First-principles data

Crystal	Symmetry	Functional	Remark	Lowest optical-branch frequency at the BZ center (negative for an imaginary mode) [cm^-1]
K2MgGeS4	I-42m	SevenNet-l3i5 (machine-learned potential)	-	59.86
Ti4RhPd	P4/mmm	GGA-PBEsol	-	104.5
rhombohedral BeZn4S5	#160	PET-MAD-S 1.6 (machine-learned potential)	-	52.78
hexagonal Sr6PtBi2	#189	GGA-PBEsol	-	42.27
monoclinic CdSnAsSb	#9	GGA-PBEsol	-	34.22
orthorhombic Mg3Pd3Ga2	#63	MACE-MPA-0 (machine-learned potential)	-	13.13
rhombohedral LaNi2Ga	#166	GGA-PBEsol	-	83.42
tetragonal La3RhSe2	#139	PET-MAD-S 1.6 (machine-learned potential)	-	57.80
tetragonal VPt4	#87	PET-OMAD-S (machine-learned potential)	-	101.0
hexagonal MoNi5	#189	EAM (force field)	-	113.0
monoclinic Ba3Pd2Ge4	#12	MACE-MPA-0 (machine-learned potential)	-	44.74
triclinic NbReS4	#2	rVV10	-	87.02
tetragonal ZrPd2Cu	#139	EAM (force field)	doubtful: it relaxed to a cell whose proportions differ from the given one's by over 8%	112.8
Ti2VO6	Pnnm	GGA-PBEsol	-	72.85
trigonal Pd2Ga2Al	#164	GGA-PBEsol	-	115.8
LaZrNi2Ge2	P-3m1	PET-OMat-S (machine-learned potential)	-	44.87
tetragonal Pt4Cu3Sn	#139	GGA-PBEsol	-	79.93
monoclinic Hf5TiN5	#12	GGA-PBEsol	-	121.5
orthorhombic LaBiTe	#62	GGA-PBEsol	-	41.54
InGa4P5	I-4m2	GGA-PBEsol	-	62.39
monoclinic FePdNi4	#12	MACE-MPA-0 (machine-learned potential)	-	138.5
monoclinic V2PtNi8	#12	SevenNet-l3i5 (machine-learned potential)	-	105.8
tetragonal Ti5MoZn4	#123	SevenNet-l3i5 (machine-learned potential)	-	58.42
monoclinic Pt2Pd2Ni5	#12	EAM (force field)	-	84.31
monoclinic ordered Hf0.5Zr0.5STe	#10	rVV10	-	34.42
Ba3Al2Ge4	C2/m	PET-MAD-S 1.6+D3(BJ) (machine-learned potential)	-	50.30
tetragonal Ru2CuAl3	#123	PET-MAD-S 1.6 (machine-learned potential)	-	120.5
rhombohedral NiAgCu4Al2	#160	GGA-PBEsol	-	70.56
tetragonal Hf5Ru4Ni	#123	MACE-MPA-0 (machine-learned potential)	-	40.39
hexagonal Ca2Mg6Y	#191	PET-OMat-S (machine-learned potential)	-	87.98
tetragonal LaRuFeP2	#119	MACE-MPA-0 (machine-learned potential)	-	49.75
NbSe2IBr	P-1	MACE-MPA-0+D3(BJ) (machine-learned potential)	-	61.74